{"compound": "amorphous-phase InGaZnO₄", "system": "H atom (of a hydroxyl; nearest O at 0.969 and 2.42 Å; its O has Ga at 2.11 Å (which has 5 O), Zn at 2.11 Å (6 O), In at 2.19 Å (5 O)) at interstitial H (charge +1; as a hydroxyl; nearest metals Ga at 2.6 Å, In at 2.6 Å, Zn at 2.6 Å, Zn at 2.9 Å and Ga at 3.2 Å)", "method": "LAK on r2SCAN geometries", "remark": "such values missed their lab check, which had only other elements; a learned potential made the glass; includes a lasting rearrangement of the glass", "NQCC C_Q for ²H [MHz]": 0.290, "η (EFG)": 0.04}